First-principles data

At the r2SCAN ΔSCF on r2SCAN+rVV10 geometries level, an O atom (in C5H9O2; bonded to C; accepting an H bond from O) of reacted tBuCOOH (split into C5H9O2 (on Si) and H (on O)) on dehydrated amorphous SiO2 surface exposing strained silicon atoms and bearing 1.4 free OH groups per square nanometer (surface coverage 0.69 nm⁻²) (remark: not checked against measurements; one small patch, and a learned potential made the glass; the surface is metastable, as it has a lower form; other products may be lower) shows a core-level O 1s binding-energy shift (relative to O bonded to C in gaseous tBuCOOH) of 0.19 eV, an initial-state part of the O 1s shift (relative to O bonded to C in gaseous tBuCOOH) of 1.14 eV and a final-state (screening) part of the O 1s shift (relative to O bonded to C in gaseous tBuCOOH) of -0.95 eV.
At the r2SCAN ΔSCF on HSE06 geometries level, an O atom (bonded to 2 Si at 1.62 Å with an angle of 124°; 3.3 Å from the defect's centre; 5.0 Å into the amorphous SiO2 from the interface) at an O vacancy (charge 0; 5.2 Å into the amorphous SiO2 from the interface) in a stack of Si(001)–SiO2 interface model 2 (remark: atoms' shifts narrowly missed their lab check; one small model of the interface) shows a core-level O 1s binding-energy shift (relative to the mean line inside the amorphous SiO2 without the defect) of 0.01 eV.
According to PBEsol ΔSCF on r2SCAN+rVV10 geometries, an O atom (in C2F3O2; bonded to C, and to Hf of the surface; one of 2 alike) of reacted CF3COOH (split into C2F3O2 (on Hf) and H (on O)) on hydroxylated m-HfO2(-111) slab with 2.3 singly coordinated and 2.3 bridge-bonded OH groups per nm² of surface (surface coverage 0.76 nm⁻²) (remark: not checked against measurements; other products may be lower) has a core-level O 1s binding-energy shift (relative to O bonded to C in gaseous CF3COOH) of -1.82 eV.
At the r2SCAN ΔSCF on r2SCAN+rVV10 geometries level, an O atom (bonded to C, and to 2 Mo of the surface) of intact adsorbed MeCHO on (110) surface of molybdenum with a 2×1 superstructure of oxygen in threefold hollows at half-monolayer coverage (surface coverage 0.89 nm⁻²) (remark: not checked against measurements) shows a core-level O 1s binding-energy shift (relative to O bonded to C in gaseous MeCHO, after adding the adsorbate-free surface's work function) of -2.24 eV, an initial-state part of the O 1s shift (relative to O bonded to C in gaseous MeCHO, after adding the adsorbate-free surface's work function) of 1.84 eV and a final-state (screening) part of the O 1s shift (relative to O bonded to C in gaseous MeCHO, after adding the adsorbate-free surface's work function) of -4.08 eV.